transition-state theory with Eckart tunneling on ωB97M-V//ωB97X-D3(BJ) run on the gas-phase protolysis MoBr4 + HCOOH → Mo(HCOO)Br3 + HBr (remark: this method missed its lab check on rates) finished: log10(k_∞/k_coll) at 100 °C = -8.6, log10(k_∞/k_coll) at 200 °C = -7.7, log10(k_∞/k_coll) at 300 °C = -7.0, log10(k_∞/k_coll) at 400 °C = -6.5
transition-state theory with Eckart tunneling on ωB97M-V//ωB97X-D3(BJ) (ωB97X-V for some structures) run on the gas-phase oxidative addition Ru(cymene) + H2S → RuH(cymene)(SH), cymene: p-cymene (remark: this method missed its lab check on rates; in ωB97M-V at 300 °C it's limited by collisions, so only an upper bound; needs a change of spin, so may be far slower; overstated, as the saddle lies below the reactants; may be far slower at low pressure) finished: log_10 P_r (reaction probability per collision, triplet path, HPL, 100 °C) = 0.0, log_10 P_r (reaction probability per collision, triplet path, HPL, 200 °C) = 0.0, log_10 P_r (reaction probability per collision, triplet path, HPL, 300 °C) = 0.0, log_10 P_r (reaction probability per collision, triplet path, HPL, 400 °C) = 0.0